First-principles data

Task: estimate the HSE06 hybrid DFT result for a S_F center in Al2B2F2O6Sn (I41/amd).
Answer: (+/2+) defect level above the top of the valence band 0.31 eV, (+/2+) defect level below the bottom of the conduction band 5.02 eV, (0/+) defect level above the top of the valence band 1.30 eV, (0/+) defect level below the bottom of the conduction band 4.03 eV, (-/0) defect level above the top of the valence band 2.33 eV and (-/0) defect level below the bottom of the conduction band 3.00 eV